First-principles data

freestanding HfO2 membrane with (010) faces and 6 cation layers, derived from the polar oIII polymorph (Pca2_1), P ∥ c, 1 HCl(ads) per face, 26 Å² cell / HSE06 on r²SCAN+rVV10 geometries (remark: not checked against measurements; sensitive to the arrangement of H; the k-mesh can miss a band edge) / electron affinity (from the bulk band edge, mean of both faces): 3.14 eV
a free-standing (011) film of 6 cation layers cut from monoclinic (P21/c) Hf0.5Zr0.5O2, Hf and Zr in alternate planes, bare / one-shot HSE06 on r²SCAN+rVV10 orbitals and geometries (remark: not checked against measurements; the k-mesh can miss a band edge) / electron affinity (from the bulk band edge, mean of both faces): 1.59 eV
freestanding ZrO2 membrane with (110) faces and 8 cation layers, derived from the polar oIII polymorph (Pca2_1), polar axis [001], replacements of 3 O by 2 N, 1 per side per 37 Å² cell / r²SCAN+rVV10 (remark: not checked against measurements; the k-mesh can miss a band edge) / electron affinity (from the bulk band edge, mean of both faces): 1.57 eV